{"formula": "splitting of a free H2S molecule into neutral SH and H fragments", "xc": "B2GP-PLYP-D3(BJ)//ωB97X-D3(BJ)", "remark": "not checked against measurements", "bond strength (BDE, 0 K) [eV]": 3.73}
{"formula": "gas-phase dissociation Ni(CO)2(NCMe) → Ni(CO)2 + MeCN", "case": "NCMe: acetonitrile", "xc": "B2GP-PLYP-D3(BJ)//ωB97X-D3(BJ)", "remark": "not checked against measurements", "bond strength (BDE, 0 K) [eV]": 1.35}
{"formula": "splitting of a free CoO(OH) molecule into neutral Co(OH) and O fragments", "xc": "B2GP-PLYP-D3(BJ)//ωB97X-D3(BJ)", "remark": "not checked against measurements", "bond strength (BDE, 0 K) [eV]": 4.78}
{"formula": "splitting of a free POCl3 molecule into neutral PCl3 and O fragments", "xc": "CCSD(T)//ωB97X-D3(BJ)", "remark": "not checked against measurements", "bond strength (BDE, 0 K) [eV]": 5.25}
{"formula": "gas-phase dissociation ZnCl(hmds) → Zn(hmds) + Cl", "case": "hmds: bis(trimethylsilyl)amido", "xc": "B2GP-PLYP-D3(BJ)//ωB97X-D3(BJ)", "remark": "not checked against measurements", "bond strength (BDE, 0 K) [eV]": 4.57}
{"formula": "gas-phase dissociation HMe-amd → CH3NHCNCH3 + CH3", "case": "parent molecule: N,N'-dimethylacetamidine", "xc": "B2GP-PLYP-D3(BJ)//ωB97X-D3(BJ)", "remark": "not checked against measurements", "bond strength (BDE, 0 K) [eV]": 3.67}
{"formula": "the gas-phase dissociation TeCl(OEt) → Te(OEt) + Cl", "xc": "PBE0-D3(BJ)//ωB97X-D3(BJ)", "remark": "not checked against measurements", "bond strength (BDE, 0 K) [eV]": 2.77}
{"formula": "splitting of a free CH2FCHF2 molecule into neutral CHF2CH2 and F fragments", "case": "parent molecule: 1,1,2-trifluoroethane", "xc": "B2GP-PLYP-D3(BJ)//ωB97X-D3(BJ)", "remark": "not checked against measurements", "bond strength (BDE, 0 K) [eV]": 4.65}
{"formula": "the gas-phase dissociation RuH2(CO) → RuH(CO) + H", "xc": "B2GP-PLYP-D3(BJ)//ωB97X-D3(BJ)", "remark": "not checked against measurements", "bond strength (BDE, 0 K) [eV]": 2.88}
{"formula": "splitting of a free MoOFCl molecule into neutral MoFCl and O fragments", "xc": "r2SCAN-D4//ωB97X-D3(BJ)", "remark": "not checked against measurements", "bond strength (BDE, 0 K) [eV]": 6.84}
{"formula": "the gas-phase dissociation AsFCl2 → AsCl2 + F", "xc": "r2SCAN-D4//ωB97X-D3(BJ)", "remark": "not checked against measurements", "bond strength (BDE, 0 K) [eV]": 4.50}
{"formula": "gas-phase dissociation CH2FCHF → CHF=CHF + H", "case": "parent molecule: 1,2-difluoroethyl radical", "xc": "B2GP-PLYP-D3(BJ)//ωB97X-D3(BJ)", "remark": "not checked against measurements", "bond strength (BDE, 0 K) [eV]": 1.62}